- clean Mo(110) surface, reaction OctPO3H2 → C8H18O3P* + H* (by C-H scission; OctPO3H2 = octylphosphonic acid), cell footprint 1.54 nm²: RPBE//r2SCAN+rVV10 (remark: r2SCAN+rVV10 missed its lab check on barriers) transition-state energy relative to the separated reactants 1.10 eV
- InGaZnO4 (amorphous, low density, 4.75 g/cm³), O atom (bonded to 1 In and 2 Zn at 1.90 to 2.01 Å), quenched sample no. 2, free of defects: LAK on r2SCAN geometries (remark: such values missed their lab check; a learned potential made the glass) NQCC C_Q for ¹⁷O 3.66 MHz
- amorphous ternary oxide containing indium and zinc in a mole ratio of 1 to 3, Zn atom (bonded to 4 O; 2.38 Å from the defect) at interstitial H (charge -1; as a hydroxyl; nearest metals Zn at 2.4 Å, Zn at 2.5 Å, Zn at 2.6 Å, Zn at 2.6 Å and Zn at 2.7 Å): HSE06 on r2SCAN geometries (remark: such values missed their lab check; a learned potential made the glass; it may ionize in a larger cell; metals trap two of the electrons, and in HSE06 such forms are almost never as stable as charge +1) zinc-67 quadrupolar coupling C_Q -21.9 MHz
- trinickel silicide (Ni3Si) (Pm-3m, No. 221), B_i defect, preferred site, B with 6 Ni nearest neighbors, B2H6 as B source and H2 as by-product: DFT (r2SCAN) (remark: not checked against measurements) dissolution energy neglecting zero-point vibrations 1.06 eV, heat of solution with zero-point correction 0.76 eV
- freestanding (101)-oriented HfO2 thin film 6 cation layers thick, cut from the ferroelectric orthorhombic Pca2_1 phase, without surface passivation, polar axis along [001]: PBEsol on r2SCAN+rVV10 geometries (remark: not checked against measurements; it may have no barrier to the lower form; only metastable) difference in vacuum energy level, positively poled face minus negatively poled face -1.91 eV
- bare rutile GeO2(110), recoil ejection of O from the surface, O recoil perpendicular to and away from the surface, outermost site, 2 O–Ge surface bonds, cell area 1.07 nm², 0 K: r2SCAN molecular dynamics (remark: not checked against measurements) recoil energy threshold 7.09 eV, threshold recoil energy divided by the unrelaxed removal energy 1.09
- amorphous In-Ga-Zn oxide (In:Ga:Zn = 5:1:6), Zn atom (bonded to 6 O; to 5 O without the defect; 2.45 Å from the defect) at interstitial H (charge -1; as a hydroxyl; nearest metals Zn at 2.5 Å, In at 2.6 Å, In at 2.6 Å, Ga at 2.7 Å and Zn at 2.9 Å): LAK on r2SCAN geometries (remark: such values missed their lab check; a learned potential made the glass; it may ionize in a larger cell; metals trap two of the electrons, and in HSE06 such forms are almost never as stable as charge +1) zinc-67 quadrupolar coupling C_Q 4.9 MHz
- model 2 of the SiO2/Si(110) interface, Si atom (bonded to 4 O at 1.61 to 1.65 Å; 4.7 Å from the defect's centre; 4.1 Å into the amorphous SiO2 from the interface) at a Si dangling bond (backed by three O) (charge 0; spin moment 1 μB; 3.5 Å into the amorphous SiO2 from the interface) in a stack: r2SCAN ΔSCF on HSE06 geometries (remark: atoms' shifts narrowly missed their lab check; one small model of the interface; the mean of any spin-split line; the frozen core made Si's shifts 12% too large in test molecules; includes this model's interface dipole) BE(Si 2p) − mean BE(Si 2p inside defect-free Si) 4.31 eV